We ran r2SCAN+rVV10//rev-vdW-DF2 on H loss from C<sub>2</sub>H<sub>2</sub>* to give CHC* and H* on the Al-terminated (001) facet of θ-CuAl<sub>2</sub> already covered by 13.7 O adatoms per nm² (1.46 nm² cell) (remark: the same calculation in rev-vdW-DF2 missed its lab check on clean surfaces' barriers; the surface itself rearranges; the layer rearranges into a lower form than its reference; an adsorbed state may be short-lived; the layer has a lower arrangement that the search missed; counts from the reactant's rearranged layer; may include a further rebuilding of the surface) and found that its intrinsic activation energy of the surface step, from the adsorbed reactant is 2.05 eV.
We ran r2SCAN+rVV10//rev-vdW-DF2 on the reaction Rh(cod)* → Rh(cyclo[CCH2CH2CHCHCH2CH2CH])* + H* on Rh(211) (cod: 1,5-cyclooctadiene) (remark: the same calculation in rev-vdW-DF2 missed its lab check; the slab's lower magnetic state isn't used) and found that its intrinsic activation energy of the surface step, from the adsorbed reactant is 0.22 eV.
When the decomposition of chemisorbed or physisorbed Ti(NH<sub>2</sub>)Cl<sub>3</sub> to surface-bound Ti(NH)Cl<sub>3</sub> and H on N/Ti-terminated TiN(100) is calculated with rev-vdW-DF2 (remark: this method missed its lab check), the intrinsic activation energy of the surface step, from the adsorbed reactant is 1.38 eV.
We ran r2SCAN+rVV10//rev-vdW-DF2 on the reaction SiFI* → SiI* + F* on Si-terminated NiSi2(111) (remark: the same calculation in rev-vdW-DF2 missed its lab check; only an estimate, as no saddle converged) and found that its intrinsic activation energy of the surface step, from the adsorbed reactant is 0.60 eV.
When Al(CH<sub>3</sub>)<sub>2</sub>Br(a) → Al(CH<sub>3</sub>)Br(a) + CH<sub>3</sub>(a) on the molybdenum (321) surface is calculated with rev-vdW-DF2 (remark: this method missed its lab check; the saddle is mainly another motion than the bond's breaking; further bonds break past the saddle), the intrinsic activation energy of the surface step, from the adsorbed reactant is 0.04 eV and the E<sub>a</sub>,app (from the gas-phase reactant) is -2.85 eV.
We ran optB88-vdW//rev-vdW-DF2 on the reaction Ni(CH2CHCH)(Cp)* → Ni(Cp)* + CH2CHCH* on Al/Ni-terminated NiAl(110) (remark: the same calculation in rev-vdW-DF2 missed its lab check) and found that its intrinsic activation energy of the surface step, from the adsorbed reactant is 0.02 eV.
We ran r2SCAN+rVV10//rev-vdW-DF2 on the reaction Ni(CH2CHCH2)(Cp)* → Ni(CH2CHCH)(Cp)* + H* on Ni/Si-terminated NiSi(111) (remark: the same calculation in rev-vdW-DF2 missed its lab check) and found that its intrinsic activation energy of the surface step, from the adsorbed reactant is 1.25 eV and its E<sub>a</sub>,app (from the gas-phase reactant) is -0.90 eV.
When CH<sub>3</sub>CNHCH<sub>3</sub>* dissociation to CH<sub>3</sub>CNHCH<sub>2</sub>* + H* on Ni-terminated δ-Ni<sub>2</sub>Si(100) (cell axes ordered b < a < c) is calculated with RPBE//rev-vdW-DF2, the intrinsic activation energy of the surface step, from the adsorbed reactant is 0.83 eV.
We ran RPBE//rev-vdW-DF2 on the SiHCl* → SiCl* + H* step on the Si-terminated PtSi(011) slab (axes b < a < c) and found that its intrinsic activation energy of the surface step, from the adsorbed reactant is 0.47 eV.
When the decomposition of chemisorbed or physisorbed SiF<sub>2</sub>I to surface-bound SiF<sub>2</sub> and I on Co/Si-terminated CoSi(100) is calculated with RPBE//rev-vdW-DF2, the intrinsic activation energy of the surface step, from the adsorbed reactant is 0.14 eV.
We ran r2SCAN+rVV10//rev-vdW-DF2 on the reaction acac* → CH3C(CH)O* + CH3CO* on Al/Co-terminated CoAl(110) (acac: acetylacetonate) (remark: the same calculation in rev-vdW-DF2 missed its lab check; the slab's lower magnetic state isn't used) and found that its intrinsic activation energy of the surface step, from the adsorbed reactant is 0.81 eV.
When H loss from SiHBr<sub>2</sub>* to give SiBr<sub>2</sub>* and H* on Si-terminated C49-TiSi<sub>2</sub>(021) (a axis shortest, b axis longest) is calculated with optB88-vdW//rev-vdW-DF2 (remark: the same calculation in rev-vdW-DF2 missed its lab check), the intrinsic activation energy of the surface step, from the adsorbed reactant is 0.43 eV.
When SiH<sub>4</sub>(ads) → SiH<sub>3</sub>(ads) + H(ads) on Si-terminated TaSi<sub>2</sub>(10-12) is calculated with optB88-vdW//rev-vdW-DF2 (remark: the same calculation in rev-vdW-DF2 missed its lab check), the intrinsic activation energy of the surface step, from the adsorbed reactant is 0.07 eV and the E<sub>a</sub>,app (from the gas-phase reactant) is -0.58 eV.
We ran r2SCAN+rVV10//rev-vdW-DF2 on the reaction Ru(C6H6)(chd)* → Ru(chd)* + C6H6* on Ru(0001) precovered with 7.5 O per nm² (1.59 nm² cell, chd: 1,3-cyclohexadiene) (remark: the same calculation in rev-vdW-DF2 missed its lab check on clean surfaces' barriers; DFT didn't follow the whole path; the saddle is mainly another motion than the bond's breaking) and found that its intrinsic activation energy of the surface step, from the adsorbed reactant is 1.24 eV.
When the reaction Ir(CO)* → Ir* + CO* on Ir(111) is calculated with r2SCAN+rVV10//rev-vdW-DF2 (remark: the same calculation in rev-vdW-DF2 missed its lab check), the intrinsic activation energy of the surface step, from the adsorbed reactant is 0.45 eV.
We ran optB88-vdW//rev-vdW-DF2 on scission of surface-bound Al(CH<sub>2</sub>CHCH<sub>2</sub>)I into surface-bound AlI and CH<sub>2</sub>CHCH<sub>2</sub> on the Al/Rh termination of RhAl(110) (remark: the same calculation in rev-vdW-DF2 missed its lab check) and found that its intrinsic activation energy of the surface step, from the adsorbed reactant is 0.32 eV.